BaTm2Se4 (Pnma) / r²SCAN+rVV10 / electron effective mass along [010] 0.25 mₑ / electron m* (∥ c) 0.59 mₑ / electron effective mass along a 1.0 mₑ
C24H36N2O4S2 (P-1) / r²SCAN+rVV10 / me* (10° from [100]) 1.6 mₑ / me* at 2° from b 6.5 mₑ
tetragonal lithium calcium iron nitride LiCa2FeN2 (P4_2/mnm, tetragonal) / r2SCAN / electron mass m* in the basal (ab) plane 0.72 mₑ
CsP3O8 (P-3) / r2SCAN / electron mass m* in the basal (ab) plane 0.60 mₑ / electron m* (∥ c) 0.58 mₑ
orthorhombic neodymium molybdenum nitride Nd2MoN4 (Fddd, orthorhombic) / r2SCAN / electron effective mass along a 0.24 mₑ / electron effective mass along [010] 0.45 mₑ / electron m* (∥ c) 0.56 mₑ
orthorhombic radium iron nitride RaFeN3 (Cmcm, orthorhombic) / r2SCAN / electron effective mass along a 0.50 mₑ / electron m* (∥ c) 2.3 mₑ / electron effective mass along [010] 5.0 mₑ
triclinic C30H38N4O6S2 (P-1, triclinic) / r²SCAN+rVV10 / electron effective mass along a 2.5 mₑ / conduction-band effective mass 2° off the ac-plane normal 39 mₑ
layered Na2Fe(PO4)F / r²SCAN+U / electron effective mass along a 4.1 mₑ / electron m* (∥ c) 5.1 mₑ / electron effective mass along [010] 5.3 mₑ
rhombohedral Mn2IBrCl2 (R3m, rhombohedral) / r²SCAN+U+rVV10 / electron mass m* in the basal (ab) plane 1.2 mₑ
rhombohedral Li2CrPoO6 (R3, rhombohedral) / r2SCAN / electron mass m* in the basal (ab) plane 4.2 mₑ / electron m* (∥ c) 3.4 mₑ
triclinic C11H9CuIN3O (P-1, triclinic) / r²SCAN+rVV10 / me* (23° from [100]) 2.4 mₑ / me* at 19° from b 5.8 mₑ / me* (5° from c*) 15 mₑ
CuU2Si2O10(OH)2·6H2O (P-1) / r2SCAN / electron effective mass along [010] 9.9 mₑ
monoclinic calcium cobalt oxide Ca3Co2O6 (C2/c, monoclinic) / r²SCAN+U / conduction-band effective mass at 8° from [10−1] 28 mₑ
tetragonal ScGeTaO6 (P4_2nm, tetragonal) / r2SCAN / electron mass m* in the basal (ab) plane 2.9 mₑ / electron m* (∥ c) 0.56 mₑ
trigonal potassium calcium aluminum hydride KCaAlH6 (P312, trigonal) / r2SCAN / electron mass m* in the basal (ab) plane 0.78 mₑ / electron m* (∥ c) 0.37 mₑ
triclinic radium cobalt fluoride RaCoF6 (P-1, triclinic) / r²SCAN+U / me* (11° from c*) 39 mₑ
triclinic cerium titanium vanadium oxide CeTiV2O6 (P1, triclinic) / r²SCAN+U / me* (17° from [100]) 14 mₑ / conduction-band effective mass at 13° from [01−1] 20 mₑ
Sb2O2(CO3) (Cm) / r²SCAN+rVV10 / me* (3° from [100]) 0.56 mₑ / me* (3° from c*) 0.65 mₑ / electron effective mass along [010] 0.81 mₑ
orthorhombic NaAl(CO3)(OH)2 (Imma, orthorhombic) / r2SCAN / electron effective mass along [010] 0.55 mₑ / electron effective mass along a 0.59 mₑ / electron m* (∥ c) 0.59 mₑ
monoclinic Sm2SCl4 (C2/c, monoclinic) / r2SCAN / conduction-band effective mass at 25° from [101] 0.80 mₑ / electron effective mass along [010] 2.7 mₑ / conduction-band effective mass at 16° from [10−1] 6.4 mₑ
monoclinic magnesium manganese chromium oxide MgMn3CrO8 (C2/m, monoclinic) / r²SCAN+U / electron effective mass at 18° from the normal to the bc plane 0.88 mₑ / effective electron mass at 18° to the c direction 1.1 mₑ / electron effective mass along [010] 1.2 mₑ
monoclinic Tb2OS2 (P2_1/c, monoclinic) / r2SCAN / electron effective mass along [010] 1.3 mₑ / effective electron mass at 10° to the c direction 2.2 mₑ / electron effective mass at 10° from the normal to the bc plane 13 mₑ
triclinic C10H14Cl6N4Sn (P-1, triclinic) / r²SCAN+rVV10 / effective mass of electrons in the [1−10] direction 0.79 mₑ / conduction-band effective mass at 16° from [10−1] 3.7 mₑ / conduction-band effective mass at 9° from [111] 4.5 mₑ
In4S3 (Pnnm) / r²SCAN+rVV10 / electron effective mass along a 0.22 mₑ / electron effective mass along [010] 0.23 mₑ / electron m* (∥ c) 0.24 mₑ